First-principles data

PBEsol gives BaBTe3 (P1) a me* of 0.89 m0.
r²SCAN+D3(BJ) gives In2GaAl2P5 (I-4m2) (remark: doubtful) a me* of 0.33 m0.
r²SCAN predicts that Sr2AuAs (R-3m) has a me* of 0.24 m0.
r²SCAN+D3(BJ) gives Ag2HfI6 (R-3) (remark: doubtful) a me* of 0.94 m0.
LDA gives Cs2SrMg2S4 (C2/m) a me* of 0.28 m0.
r²SCAN predicts that RbLiGeF6 (P312) has a me* of 0.66 m0.
r²SCAN predicts that ordered Na0.5Li0.5HgI3 (Cm) has a me* of 0.34 m0.
optB88-vdW predicts that ordered In0.4Ga0.6N (I-4m2) has a me* of 0.07 m0.
r²SCAN gives ordered In0.4Ga0.6As0.8P0.2 (I-4m2) a me* of 0.04 m0.
SOGGA gives Mg4ZrSnO8 (P2/m) a me* of 0.40 m0.
PBEsol gives HfSi2C3 (Pmm2) (remark: doubtful: the gap is so narrow that the bands may be inverted) a me* of 0.38 m0.
r²SCAN+rVV10 predicts that CdAs2PbO6 (R3) has a me* of 0.73 m0.